| crystal | space group | functional | result |
|---|---|---|---|
| Te2S5 | P212121 | r2SCAN+rVV10 | density 3.90 g/cm³; energy above competing phases 43 meV/atom; cohesive energy 2.87 eV/atom |
| YMgRh₃Zn | R3m | r2SCAN meta-GGA | density 8.08 g/cm³; energy above competing phases 40 meV/atom; cohesive energy 4.52 eV/atom; states at Fermi level 0.80 per eV per atom |
| CuAl₂SbO₆ | P6₃/mcm | r2SCAN+rVV10 | density 4.73 g/cm³; energy above competing phases 329 meV/atom; cohesive energy 5.18 eV/atom |
| MgGe2Se5 | C2221 | r2SCAN+rVV10 | density 4.67 g/cm³; energy above competing phases 49 meV/atom; cohesive energy 3.49 eV/atom; states at Fermi level 0.04 per eV per atom |